According to r2SCAN meta-GGA, SrCa2O3 in P-3m1 has an adhesion work on the Ag(111) surface (r2SCAN meta-GGA) of 0.41 J m⁻², a specific interfacial energy in contact with silver (111) using the r2SCAN functional of 1.19 J m⁻² and a wetting ratio with the silver (111) surface calculated using the r²SCAN meta-GGA of 0.23. According to r2SCAN meta-GGA, the zinc titanium nitride ZnTiN2 in P3m1, #156 (partner: Ag(111), face: (1 1 0)) has an adhesion work on the Ag(111) surface (r2SCAN meta-GGA) of 0.80 J m⁻², a wetting ratio with the silver (111) surface calculated using the r²SCAN meta-GGA of 0.44 and a specific interfacial energy in contact with silver (111) using the r2SCAN functional of 1.63 J m⁻².